beta1-Cu3Al in Fm-3m | HISS | density of states within about 0.4 eV of the Fermi level: 0.213 states/eV per atom